Relaxed structures from a DFT study of one He atom on free-standing pristine monolayer 1H-MoTe2

They can include metastable forms, forms that only their symmetry keeps from distorting, and reference structures, such as a clean host or a free molecule. Many lattices were held, and may come from another functional. Learned potentials proposed many of the starting structures, and made any amorphous part.

A sheet (1 He, 21 Mo and 42 Te atoms), relaxed in r2SCAN+rVV10:
64
Lattice="15.9507 3.0697 0 -10.6338 12.2789 0 0 0 18" pbc="T T F"
Te 1.772 1.024 5.345
Te 5.317 1.023 5.345
Te -3.545 4.094 5.344
Te 0.001 4.094 5.344
Te 3.545 4.093 5.345
Te 7.089 4.093 5.345
Te 10.634 4.093 5.344
Te 14.179 4.093 5.344
Te -5.317 7.163 5.345
Te -1.772 7.163 5.345
Te 1.773 7.163 5.345
Te 5.317 7.163 5.346
Te 8.861 7.162 5.345
Te -7.089 10.232 5.345
Te -3.545 10.233 5.345
Te 0 10.233 5.345
Te 3.545 10.232 5.345
Te 7.09 10.232 5.345
Te -1.773 13.302 5.345
Te 1.772 13.302 5.344
Te 5.318 13.302 5.345
Mo 0 2.047 7.138
Mo 3.545 2.047 7.14
Mo 7.09 2.046 7.139
Mo 10.633 2.046 7.139
Mo -1.772 5.116 7.139
Mo 1.773 5.117 7.139
Mo 5.317 5.116 7.14
Mo 8.861 5.116 7.139
Mo 12.407 5.117 7.138
Mo -7.089 8.186 7.139
Mo -3.544 8.186 7.139
Mo 0 8.186 7.139
Mo 3.545 8.186 7.139
Mo 7.09 8.186 7.139
Mo 10.634 8.186 7.139
Mo -8.861 11.255 7.139
Mo -5.317 11.256 7.139
Mo -1.772 11.256 7.139
Mo 1.772 11.256 7.139
Mo 5.318 11.255 7.139
Mo 3.545 14.325 7.138
Te 1.772 1.023 8.933
Te 5.317 1.023 8.934
Te -3.544 4.093 8.933
Te 0 4.093 8.933
Te 3.544 4.093 8.934
Te 7.089 4.093 8.934
Te 10.634 4.093 8.932
Te 14.178 4.093 8.932
Te -5.316 7.163 8.933
Te -1.772 7.162 8.933
Te 1.772 7.163 8.934
Te 5.317 7.163 8.934
Te 8.862 7.162 8.934
Te -7.089 10.232 8.933
Te -3.545 10.233 8.933
Te 0 10.233 8.933
Te 3.545 10.233 8.933
Te 7.089 10.232 8.934
Te -1.772 13.302 8.934
Te 1.772 13.303 8.932
Te 5.317 13.302 8.932
He 3.583 14.326 12.656

A sheet (1 He, 21 Mo and 42 Te atoms), relaxed in r2SCAN+rVV10:
64
Lattice="15.9507 3.0697 0 -10.6338 12.2789 0 0 0 18" pbc="T T F"
Te 1.773 1.023 5.413
Te 5.318 1.023 5.414
Te -3.544 4.093 5.414
Te 0.001 4.093 5.414
Te 3.545 4.092 5.414
Te 7.09 4.093 5.414
Te 10.635 4.093 5.413
Te 14.179 4.093 5.413
Te -5.316 7.162 5.414
Te -1.772 7.162 5.415
Te 1.773 7.162 5.415
Te 5.317 7.162 5.414
Te 8.862 7.162 5.414
Te -7.089 10.232 5.414
Te -3.544 10.232 5.414
Te 0.001 10.232 5.414
Te 3.545 10.231 5.414
Te 7.09 10.231 5.414
Te -1.772 13.301 5.413
Te 1.773 13.302 5.413
Te 5.318 13.301 5.413
Mo 0 2.045 7.208
Mo 3.545 2.046 7.208
Mo 7.09 2.046 7.208
Mo 10.634 2.046 7.207
Mo -1.772 5.115 7.209
Mo 1.773 5.115 7.209
Mo 5.317 5.115 7.209
Mo 8.862 5.115 7.208
Mo 12.407 5.116 7.207
Mo -7.089 8.185 7.208
Mo -3.544 8.185 7.209
Mo 0.001 8.185 7.209
Mo 3.545 8.185 7.209
Mo 7.09 8.185 7.208
Mo 10.634 8.185 7.208
Mo -8.862 11.255 7.208
Mo -5.316 11.255 7.208
Mo -1.772 11.255 7.208
Mo 1.773 11.255 7.208
Mo 5.317 11.255 7.208
Mo 3.546 14.325 7.207
Te 1.773 1.022 9.002
Te 5.318 1.022 9.002
Te -3.544 4.092 9.002
Te 0 4.091 9.002
Te 3.546 4.092 9.003
Te 7.09 4.092 9.002
Te 10.634 4.092 9.002
Te 14.179 4.092 9.001
Te -5.317 7.162 9.003
Te -1.772 7.162 9.003
Te 1.773 7.161 9.003
Te 5.317 7.162 9.003
Te 8.862 7.162 9.002
Te -7.089 10.232 9.002
Te -3.544 10.232 9.003
Te 0 10.232 9.003
Te 3.545 10.232 9.003
Te 7.09 10.231 9.003
Te -1.771 13.302 9.002
Te 1.773 13.302 9.001
Te 5.317 13.302 9.002
He -0.009 0.043 12.587

A sheet (1 He, 21 Mo and 42 Te atoms, net moment 2 μB), relaxed in r2SCAN+rVV10:
64
Lattice="15.9507 3.0697 0 -10.6338 12.2789 0 0 0 18" pbc="T T F"
Te -0.012 4.199 7.108
Te -6.998 10.173 7.11
Te 1.736 13.285 7.146
Te -3.542 4.12 7.197
Te 3.517 4.086 7.207
Te 7.061 4.084 7.208
Te 10.615 4.095 7.206
Te 14.129 4.138 7.217
Te 8.868 7.146 7.208
Te -5.301 7.152 7.207
Te -1.771 7.188 7.209
Te 1.778 7.171 7.205
Te 5.315 7.158 7.207
Te -3.528 10.244 7.207
Te 0.015 10.241 7.209
Te 3.548 10.223 7.201
Te 7.119 10.205 7.203
Te 5.337 13.238 7.22
Te -5.335 13.29 7.207
Te -1.773 13.309 7.21
Te 1.713 0.991 7.289
Mo 7.077 2.034 9
Mo 3.555 2.055 9
Mo -0.052 2.333 9
Mo -1.754 5.136 9
Mo 1.733 5.122 9
Mo 5.289 5.117 9
Mo 8.84 5.097 9
Mo 12.348 5.166 9
Mo -7.063 8.19 9
Mo -3.542 8.201 9
Mo 0.013 8.197 9
Mo 3.542 8.189 9
Mo 7.103 8.17 9
Mo 10.646 8.182 9
Mo -8.634 11.075 9
Mo -5.325 11.229 9
Mo 5.336 11.178 9
Mo -1.757 11.265 9
Mo 1.787 11.29 9
Mo 3.413 14.25 9
Mo 0.027 14.316 9
He 5.031 15.186 9
Te 1.713 0.991 10.712
Te -3.541 4.12 10.803
Te 3.517 4.086 10.793
Te 7.061 4.083 10.792
Te 10.615 4.095 10.794
Te 14.129 4.138 10.783
Te 8.868 7.146 10.793
Te -5.301 7.152 10.794
Te -1.771 7.188 10.791
Te 1.778 7.171 10.795
Te 5.315 7.158 10.793
Te -3.528 10.244 10.793
Te 0.015 10.241 10.791
Te 3.547 10.223 10.799
Te 7.119 10.205 10.797
Te 5.337 13.238 10.779
Te -5.334 13.29 10.793
Te -1.773 13.309 10.789
Te -0.013 4.199 10.892
Te -6.998 10.173 10.89
Te 1.736 13.285 10.854

A sheet (1 He, 21 Mo and 42 Te atoms), relaxed in r2SCAN+rVV10:
64
Lattice="15.9507 3.0697 0 -10.6338 12.2789 0 0 0 18" pbc="T T F"
He 15.88 3.125 5.39
Te 1.773 1.023 9.021
Te 5.318 1.023 9.021
Te -3.544 4.093 9.02
Te 0.001 4.092 9.021
Te 3.546 4.093 9.021
Te 7.09 4.092 9.021
Te 10.634 4.093 9.021
Te 14.179 4.093 9.02
Te -5.317 7.162 9.02
Te -1.772 7.163 9.02
Te 1.773 7.162 9.02
Te 5.318 7.162 9.021
Te 8.862 7.163 9.021
Te -7.089 10.232 9.021
Te -3.544 10.232 9.021
Te 0.001 10.232 9.02
Te 3.545 10.232 9.02
Te 7.089 10.232 9.021
Te -1.771 13.302 9.021
Te 1.774 13.302 9.021
Te 5.317 13.302 9.02
Mo 0.001 2.045 10.815
Mo 3.546 2.046 10.815
Mo 7.091 2.046 10.816
Mo 10.635 2.046 10.815
Mo -1.771 5.115 10.814
Mo 1.774 5.115 10.815
Mo 5.318 5.116 10.815
Mo 8.863 5.115 10.815
Mo 12.408 5.116 10.815
Mo -7.088 8.185 10.815
Mo -3.544 8.185 10.815
Mo 0.001 8.185 10.814
Mo 3.546 8.185 10.815
Mo 7.09 8.185 10.816
Mo 10.635 8.186 10.815
Mo -8.861 11.255 10.815
Mo -5.316 11.255 10.815
Mo -1.771 11.255 10.815
Mo 1.773 11.255 10.815
Mo 5.317 11.255 10.815
Mo 3.547 14.326 10.815
Te 1.773 1.023 12.61
Te 5.319 1.022 12.61
Te -3.543 4.093 12.609
Te 0.002 4.092 12.609
Te 3.546 4.092 12.61
Te 7.091 4.093 12.61
Te 10.636 4.092 12.61
Te 14.18 4.092 12.61
Te -5.315 7.162 12.61
Te -1.77 7.162 12.609
Te 1.773 7.162 12.608
Te 5.318 7.162 12.61
Te 8.863 7.162 12.61
Te -7.087 10.231 12.609
Te -3.543 10.232 12.609
Te 0.002 10.231 12.609
Te 3.546 10.231 12.61
Te 7.09 10.232 12.61
Te -1.77 13.301 12.61
Te 1.774 13.302 12.609
Te 5.319 13.301 12.61
